{"compound": "(101)-oriented α-cristobalite SiO₂ with a single-silanol surface concentration of 4.9 × 10¹⁴ cm⁻²", "system": "C atom (in C9H22N3, which has no bond to the surface; bonded to 3 H and N; one of 2 alike) of reacted N,N'-diisopropyl-N'',N''-dimethylguanidine (turned into C9H22N3 (with H from the slab, with no bond to the surface)), coverage 0.61 per nm²", "method": "r2SCAN ΔSCF on r2SCAN+rVV10 geometries", "remark": "not checked against measurements; other products may be lower", "core-level C 1s binding-energy shift (relative to C bonded to 3 H and N in gaseous Hguan, a mean over 2 such atoms) [eV]": 0.55, "initial-state part of the C 1s shift (relative to C bonded to 3 H and N in gaseous Hguan, a mean over 2 such atoms) [eV]": 1.29, "final-state (screening) part of the C 1s shift (relative to C bonded to 3 H and N in gaseous Hguan, a mean over 2 such atoms) [eV]": -0.74}
{"compound": "hydroxylated m-HfO₂(1̄11) with 2.3 terminal OH, 2.3 bridging OH and 2.3 H₂O per nm²", "system": "C atom (in C12H33HfN4; bonded to 3 H and N; C-N 1.46 Å; one of 3 alike) of reacted Hf(NEtMe)4 (turned into C12H33HfN4 (with H from the slab, on Hf and O)), coverage 0.76 per nm²", "method": "r2SCAN ΔSCF on r2SCAN+rVV10 geometries", "remark": "not checked against measurements; other products may be lower", "C 1s core-level shift (CLS) vs. C bonded to 3 H and N in gas-phase TEMAH, averaged over 4 such atoms [eV]": -0.61, "initial-state C 1s chemical shift relative to C bonded to 3 H and N in gaseous Hf(NEtMe)4, averaged over 4 such sites [eV]": 0.24, "final-state part of the C 1s binding-energy shift vs. the mean of 4 C atoms bonded to 3 H and N in gas-phase Hf(NEtMe)4 [eV]": -0.85}